DFT results

LuO6Sc3 (space group R3), ion: Cu, by: interstitial, directions: 1; a search for hops corrected in HSE06 (with a learned potential, which alone relaxed some or all structures); HSE06 migration barrier of interstitial Cu along the lowest-energy path 1.20 eV
Mg15O18V2 (space group C2/m), ion: Cu, by: interstitial, directions: 1; a search for hops corrected in HSE06 (with a learned potential, which alone relaxed some or all structures); HSE06 migration barrier of interstitial Cu along the lowest-energy path 3.36 eV
Ga2O3 (space group C2/c), ion: Cu, by: interstitial, directions: 1; HSE06 (on a learned potential's structures, which DFT didn't relax again where its forces were small, with any size correction from that potential's own relaxations, and in HSE06's lattice) (remark: here with no correction for the supercell's size); HSE06 migration barrier of interstitial Cu along the lowest-energy path 2.92 eV
O8P2V3 (space group Cmce), ion: Cu, by: interstitial, directions: 1; HSE06 (on a learned potential's structures, which DFT didn't relax again where its forces were small, with any size correction from that potential's own relaxations, and in HSE06's lattice) (remark: here with no correction for the supercell's size); HSE06 migration barrier of interstitial Cu along the lowest-energy path 1.13 eV
LaTa2O5N (space group Pnma), ion: Cu, by: interstitial, directions: 1; HSE06 (on a learned potential's structures, which DFT didn't relax again where its forces were small, with any size correction from that potential's own relaxations, and in HSE06's lattice) (remark: here with no correction for the supercell's size); HSE06 migration barrier of interstitial Cu along the lowest-energy path 1.46 eV
Hf2O6Ti (space group P2_1/c), ion: Cu, by: interstitial, directions: 1; a search for hops corrected in HSE06 (with a learned potential, which alone relaxed some or all structures); HSE06 migration barrier of interstitial Cu along the lowest-energy path 1.60 eV
NiO4W (space group P2/c); a search for hops corrected in HSE06 (with a learned potential, which alone relaxed some or all structures); HSE06 migration barrier of interstitial Cu along the lowest-energy path 0.31 eV
Ni6O9V2 (space group C2/m); HSE06 (on a learned potential's structures, which DFT didn't relax again where its forces were small, with any size correction from that potential's own relaxations, and in HSE06's lattice); HSE06 migration barrier of interstitial Cu along the lowest-energy path 0.17 eV
NiSb2O6 (space group P42/mnm), ion: Cu, by: interstitial, directions: 1; HSE06 (on a learned potential's structures, which DFT didn't relax again where its forces were small, with any size correction from that potential's own relaxations, and in HSE06's lattice); HSE06 migration barrier of interstitial Cu along the lowest-energy path 1.25 eV